Simulation summary

transition-state theory on HSE06-D3(BJ)//r2SCAN+rVV10 predicts that (dimethylamino)trimethylsilane adsorbed on alpha-cristobalite SiO2(101) with 4.9 surface NH2 sites/nm² (lateral cell area 1.63 nm², under 10 Pa of gas) (remark: not checked against measurements; the slab has a lower form; the surface is metastable, as it has a lower form) has a log10 θ_eq of the intact molecule at 250 °C, neglecting reactions of -6.9.